Computed values

Ga4BP4Sb, (11-20) film, about 8 Å thick (on the ordered crystal's own axes), with As for the outermost P by r2SCAN -> ionization potential (IP) 4.94 eV
ordered Cs0.6Li0.4Br in Cm, No. 8, S incorporated on the Br sublattice (S_Br) (3-fold site), site fraction 1/15 by BEEF-vdW -> calculated largest gap near EF 3.390 eV, calculated energy separation between the highest filled and lowest empty states 0.768 eV
ordered Ga0.4Al0.6P(11-20) surface in R3m, No. 160, t_film = 5.8 Å by HSE06 -> electron affinity 4.89 eV
Fe3Pt2Ni5 in P4/mmm by r2SCAN -> average volume per atom 12.1 Å^3/atom
CrB-type NbB, Al incorporated on the B sublattice (Al_B), site fraction 1/14 by PBEsol -> electronic density of states near the Fermi level (within about 0.4 eV) 0.251 states/eV per atom
CaAu5 in P6/mmm, No. 191, Ni incorporated on the Au sublattice (Ni_Au) (8-fold site), site fraction 1/30 by PBEsol (remark: doubtful) -> energy of substitution 0.02 eV
MnMoP2(11-20) surface in P6_3/mmc, No. 194, t_film = 8.0 Å by r2SCAN (remark: doubtful: the cell isn't fully relaxed) -> electronic density of states near the Fermi level (within about 0.2 eV) 0.595 states/eV per atom, spin polarization around the Fermi energy -29.75 %, maximum local spin moment 3.731 μ_B
LaPdHg in P31m, Co substituting for Pd (next to 6 Hg and 3 La), 1 in 9 by HSE06 -> energy of substitution 1.39 eV
Mn3Pd4Zn in I4/mmm, No. 139, neutral Pd vacancy (V_Pd), pure-element reservoirs, 32-atom supercell by PBEsol -> E_form 2.11 eV
La2Ir4CuSi3 in P-4m2, neutral Si vacancy (5-fold site), 30-atom cell by r2SCAN -> electronic density of states near the Fermi level (within about 0.4 eV) 0.447 states/eV per atom
CuInS2, thin film exposing the (010) face, approximately 8 Å thick, indexed in the unit cell of the ordered structure by r2SCAN -> ionization potential (IP) 5.27 eV
Ba4PoI4(110) surface in C2/m, No. 12, t_film = 9.2 Å by N12 (remark: doubtful: it includes the strain energy of another functional's geometry) -> specific surface energy 0.30 J/m^2